DFT results

We ran TASK on potassium copper antimonide (K$_{2}$CuSb) (Cmcm) (under biaxial strain of +2% in the (001) plane, other dimensions fixed) and found that its mean electron effective mass is 0.49 m_e. We ran MACE-MPA-0 (machine-learned potential) on ordered LiTa$_{0.5}$Nb$_{0.5}$O$_{3}$ (R-3) (+3% uniaxial strain parallel to [11-20]) and found that its energy relative to the unstrained cell is 6.630 meV/atom and its uniaxial stress, positive in tension is 6.408 GPa.